1. BaPbF$_6$ (space group R-3): PET-MAD-S 1.6 (machine-learned potential) K$_0$ 42 GPa
2. ordered Sn$_{0.25}$Si$_{0.75}$ (space group Cm): r²SCAN K$_0$ 66 GPa
3. Zr$_2$Au$_2$In (space group P4$_2$/mnm): MACE-MPA-0 (machine-learned potential) K$_0$ 119 GPa
4. Co$_4$Ag$_5$Cu$_3$ (space group P3m1): PET-OMat-S (machine-learned potential) K$_0$ 124 GPa
5. Fe13Ir3 (space group P4/mmm): r²SCAN K$_0$ 206 GPa
6. Fe4TeSe3S4 (space group Cm): PET-OMat-S (machine-learned potential) K$_0$ 129 GPa
7. Rh$_3$Pb (space group Fmmm): r²SCAN K$_0$ 204 GPa
8. ordered In$_{0.25}$Ga$_{0.75}$S (space group Cm): PET-OMat-S+D3(BJ) (machine-learned potential) K$_0$ 33 GPa
9. CdGaBiTe (space group Cm): SevenNet-l3i5 (machine-learned potential) K$_0$ 35 GPa
10. ordered GaTe$_{0.5}$S$_{0.5}$ (space group P6$_3$mc): rVV10 K$_0$ 30 GPa
11. Sc$_7$Ge$_2$Te$_2$ (space group Imm2): PET-OMat-S (machine-learned potential) K$_0$ 71 GPa
12. MgScPt (space group Pnma): PET-MAD-S 1.6 (machine-learned potential) K$_0$ 85 GPa